First-principles data

formula, method, remark, log10 of the effective first-order rate constant in s⁻¹ for 100 Pa of coreactant at 200 °C, log10 of the effective first-order rate constant in s⁻¹ for 100 Pa of coreactant at 300 °C, log10 of the effective first-order rate constant in s⁻¹ for 100 Pa of coreactant at 400 °C
gas-phase reaction Sb(OtBu)3 + NH3 → Sb(NH2)(OtBu)2 + tBuOH, transition-state theory on PBE0-D3(BJ), not checked against measurements; the barrier from the reactants' complex may be much higher, -3.0, -2.1, -1.5
gas-phase reaction ZrEt4 + H2O → ZrEt3(OH) + C2H6, transition-state theory on r2SCAN-D4//PBE0-D3(BJ), not checked against measurements; the reactants first form a complex; the barrier from the reactants' complex may be much higher, 4.3, 3.8, 3.5
gas-phase reaction SiHMe(OEt)2 + HF → SiHF(OEt)2 + CH4, transition-state theory on PBE0-D3(BJ), not checked against measurements; the barrier from the reactants' complex may be much higher, -11.9, -9.5, -7.8
gas-phase reaction MoCpMe(CO)3 + H2 → MoCpH(CO)3 + CH4, transition-state theory on PBE0-D3(BJ), not checked against measurements; oxidative addition wasn't searched, -15.7, -12.2, -9.6